Simulation summary

MoN₂Ru (R3̄m) by MS2 → density of electronic states g(E) within roughly 0.2 eV on either side of the Fermi level 0.780 states/eV per atom, mean Fermi speed 4.135 10⁵ m/s
Au₄Ti (I4/m), biaxially strained by +2% in the (001) plane, cell otherwise fixed by r²SCAN+rVV10+SOC (remark: doubtful: the average over energy may be far from the value at the Fermi level itself, and can even change the other way) → density of electronic states g(E) within roughly 0.2 eV on either side of the Fermi level 0.601 states/eV per atom
Sr2Mn2CP2 (C2/m) by MS-B86bl (remark: doubtful: the average over energy may be far from the value at the Fermi level itself, and can even change the other way) → density of electronic states g(E) within roughly 0.2 eV on either side of the Fermi level 0.630 states/eV per atom
ScNiNS (P4/mmm) by mBEEF → density of electronic states g(E) within roughly 0.2 eV on either side of the Fermi level 0.362 states/eV per atom, mean Fermi speed 5.874 10⁵ m/s
SrAu2Zn2 (P4/nmm) by HSE06 → density of electronic states g(E) within roughly 0.2 eV on either side of the Fermi level 0.395 states/eV per atom
Al₅CoIrTa (Pmm2) by r2SCAN → density of electronic states g(E) within roughly 0.2 eV on either side of the Fermi level 0.460 states/eV per atom, G_Hill 87.53 GPa, VRH Young's modulus 223.0 GPa, Poisson's ratio (Hill) 0.274, v_L (polycrystal) 5.831 km s⁻¹, polycrystalline shear wave velocity 3.255 km s⁻¹
ScTa₅ (C2/m) by LDA → density of electronic states g(E) within roughly 0.2 eV on either side of the Fermi level 1.367 states/eV per atom
Al₃CoCu₂LiScTa (Pm), +1.6% (001) biaxial strain by PBEsol → density of electronic states g(E) within roughly 0.2 eV on either side of the Fermi level 0.711 states/eV per atom, energy difference ΔE with respect to the unstrained lattice 3.130 meV per atom, mean in-plane stress σ_∥ (positive = tensile) 1.955 GPa
Co₅Mn₄ (I4/mmm) by LDA → density of electronic states g(E) within roughly 0.2 eV on either side of the Fermi level 1.210 states/eV per atom, DOS spin polarization near E_F 20.52 %, largest local magnetic moment (spin contribution) 2.764 μ_B
ordered Mo₀.₅W₀.₅Pt₂ (C2/m), +0.8% (100) biaxial strain by vdW-DF-C09 → density of electronic states g(E) within roughly 0.2 eV on either side of the Fermi level 0.588 states/eV per atom
C₂OsU₂ (I4/mmm), biaxially strained by +3.6% in the (001) plane, cell otherwise fixed by PBEsol → density of electronic states g(E) within roughly 0.2 eV on either side of the Fermi level 1.633 states/eV per atom, DOS spin polarization near E_F 28.06 %, largest local magnetic moment (spin contribution) 0.213 μ_B, energy difference ΔE with respect to the unstrained lattice 50.76 meV per atom, mean in-plane stress σ_∥ (positive = tensile) 14.51 GPa
In₂N₃Ti₅ (R3̄m) by PBEsol → density of electronic states g(E) within roughly 0.2 eV on either side of the Fermi level 0.575 states/eV per atom
PdTa₃ (Cmmm), at 8 gigapascals by r2SCAN → density of electronic states g(E) within roughly 0.2 eV on either side of the Fermi level 0.894 states/eV per atom, mean Fermi speed 4.256 10⁵ m/s, G_Hill 67.95 GPa, VRH Young's modulus 186.3 GPa, Poisson's ratio (Hill) 0.371, v_L (polycrystal) 4.498 km s⁻¹
GdSn (Pm3̄m), lattice fixed to that of LaSn by HSE06 (remark: doubtful) → density of electronic states g(E) within roughly 0.2 eV on either side of the Fermi level 1.034 states/eV per atom
AgCu3Al6 (P3m1) by r2SCAN → density of electronic states g(E) within roughly 0.2 eV on either side of the Fermi level 0.225 states/eV per atom
ordered Na₀.₅Li₀.₅RuSe₃ (C2) by vdW-DF2 → density of electronic states g(E) within roughly 0.2 eV on either side of the Fermi level 0.297 states/eV per atom
CoCuLuP₂ (I4̄m2) by PBEsol+SOC → density of electronic states g(E) within roughly 0.2 eV on either side of the Fermi level 0.298 states/eV per atom
BW (I4₁/amd), lattice fixed to that of MnB by r²SCAN+rVV10 → density of electronic states g(E) within roughly 0.2 eV on either side of the Fermi level 0.216 states/eV per atom
CuIrNbRu (Pmmm) by r2SCAN → density of electronic states g(E) within roughly 0.2 eV on either side of the Fermi level 0.895 states/eV per atom, mean Fermi speed 2.911 10⁵ m/s
Ag₈Ge (I4/mmm) by r²SCAN+rVV10+SOC → density of electronic states g(E) within roughly 0.2 eV on either side of the Fermi level 0.235 states/eV per atom
CoIn₂Sn (P6₃/mmc) by PBEsol+SOC → density of electronic states g(E) within roughly 0.2 eV on either side of the Fermi level 0.744 states/eV per atom, largest local magnetic moment (spin contribution) 0.638 μ_B, magnitude of the largest atomic orbital magnetic moment 0.047 μ_B
Ag₂F₃ (R3̄c), initialized in the R3̄c phase by LDA (VWN) → density of electronic states g(E) within roughly 0.2 eV on either side of the Fermi level 0.431 states/eV per atom
Zr4HfSiN2 (P-6m2), -1.2% biaxial strain in the (0001) plane by r²SCAN+SOC → density of electronic states g(E) within roughly 0.2 eV on either side of the Fermi level 0.547 states/eV per atom, energy difference ΔE with respect to the unstrained lattice 4.597 meV per atom, mean in-plane stress σ_∥ (positive = tensile) -3.724 GPa
C₃Ti₂Zr (Immm) by PBEsol → density of electronic states g(E) within roughly 0.2 eV on either side of the Fermi level 0.153 states/eV per atom
S₄Te₂VZr₂ (Cm), [010]–[001] shear strain: +1.5% by rev-vdW-DF2 → density of electronic states g(E) within roughly 0.2 eV on either side of the Fermi level 0.494 states/eV per atom, DOS spin polarization near E_F 73.00 %, largest local magnetic moment (spin contribution) 1.155 μ_B, energy difference ΔE with respect to the unstrained lattice 0.493 meV per atom, σ_shear 0.432 GPa
ZrNbSe2Te2 (P-3m1), on the lattice of ZrTiSe2Te2 by r²SCAN+rVV10 → density of electronic states g(E) within roughly 0.2 eV on either side of the Fermi level 0.592 states/eV per atom
IrRh₆Zn (P4/mmm) by HSE06 (remark: doubtful: the average over energy may be far from the value at the Fermi level itself, and can even change the other way) → density of electronic states g(E) within roughly 0.2 eV on either side of the Fermi level 0.574 states/eV per atom
Al₈Sn (I4/mmm) by LDA → density of electronic states g(E) within roughly 0.2 eV on either side of the Fermi level 0.404 states/eV per atom
MoNi₂S₂Se₄ (P3m1) by r²SCAN+rVV10 → density of electronic states g(E) within roughly 0.2 eV on either side of the Fermi level 0.438 states/eV per atom
Fe₃Ni₇ (C2/m) by HSE06 → density of electronic states g(E) within roughly 0.2 eV on either side of the Fermi level 0.190 states/eV per atom, DOS spin polarization near E_F 6.79 %, largest local magnetic moment (spin contribution) 3.483 μ_B
δ′-Ti2N (I41/amd), +2.4% uniaxial strain along [001], other dimensions held by OFR2 → density of electronic states g(E) within roughly 0.2 eV on either side of the Fermi level 0.412 states/eV per atom, energy difference ΔE with respect to the unstrained lattice 6.266 meV per atom, uniaxial normal stress (compression negative) 7.037 GPa
Mg₂PbTi (P4/mmm) by SG4 → density of electronic states g(E) within roughly 0.2 eV on either side of the Fermi level 0.663 states/eV per atom, mean Fermi speed 3.716 10⁵ m/s, G_Hill 44.01 GPa, VRH Young's modulus 108.0 GPa, single-crystal elastic constant C11 115.1 GPa, single-crystal elastic constant C12 54.17 GPa